crystal & space group & case & method & remark & result \\
\hline
Sc5N4 & No. 166 & P_{N} center (site 1 of 2), dopant: P, 25% & DFT-PBEsol & - & density of states N(E) averaged over approximately EF ± 0.4 eV 0.368 states/eV per atom \\
Li5AlS4 & No. 11 & Ge_{Al} center, on 1 of 4 sublattice sites & DFT-PBEsol & - & substitution energy E_sub 3.0 eV \\
BaZnIn & C2/m & (010) surface, 10.0 Å film & TM & - & work function φ 3.1 eV \\
ZnCd3Hg2O6 & Cm & - & MACE-MPA-0 (machine-learned potential) & doubtful: the cell and its end members may not have kept one structure & mixing enthalpy with respect to R-3m Cd2HgO3 and R-3m Zn2HgO3 16.48 meV/atom \\
ordered CsCl0.75Br0.25 & No. 139 & (100) slab, 7.0 Å thick film & DFT-PBEsol & - & conduction band minimum below the vacuum level 1.1 eV \\
SrMoF6 & No. 149 & Lu_{Sr} center, on 1 of 6 sublattice sites & DFT-PBEsol & - & total spin moment per cell 13 Bohr magnetons; maximum site-projected spin moment 1.315 Bohr magnetons \\
CsLa2CuSe4 & Cmcm & neutral La interstitial, 32-atom cell & DFT-r2SCAN & - & displacement d_max of the most displaced host atom 1.315 Å \\
Ag4Si2TeSe5 & No. 8 & - & DFT-r2SCAN & - & volume per atom 26 Å³ per atom \\